Crystal, Symmetry, Case, Method, Remark, Result
m-HfO2, -, "tellurium substituting for oxygen, 3-fold Hf-coordinated O site, mean distance 2.08 Å, total magnetic moment 0 μB for q = 0 and 1 μB for q = -1", HISS, the host also self-traps holes; such values missed their lab check, vertical emission energy if radiative (hole capture at charge -1) 5.09 eV
alpha-GaN, -, "silicon substituting for nitrogen, net magnetization 1 μB (q = +2), 2 μB (q = +1), metastable geometry for q = +1", HISS, it has rearranged away from the named sites; one charge is never the lowest (negative U); the same atoms are lower as another defect; such values missed their lab check, vertical emission energy if radiative (electron capture at charge +2) 0.23 eV; vertical photoionization energy (electron release from charge +1) 2.00 eV; vertical emission energy if radiative (hole capture at charge +1) 2.06 eV; vertical photoionization energy (hole release from charge +2) 3.83 eV
quartz (SiO2), "P3221, no. 154", "interstitial silver atom, overall spin moment 1 μB when the defect charge is +2, 0 μB when it is +1", HISS, such values missed their lab check, vertical emission energy if radiative (electron capture at charge +2) 6.99 eV; vertical photoionization energy (hole release from charge +2) 1.99 eV
diamond cubic Si, -, "interstitial hafnium atom, overall spin moment 3 μB when the defect charge is +1, 2 μB when it is 0", DFT-HSE06, the spin is unsure; such energies were too low in their lab check, vertical emission energy if radiative (electron capture at charge +1) 0.20 eV; vertical photoionization energy (electron release from charge 0) 0.32 eV; vertical emission energy if radiative (hole capture at charge 0) 0.82 eV; vertical photoionization energy (hole release from charge +1) 0.93 eV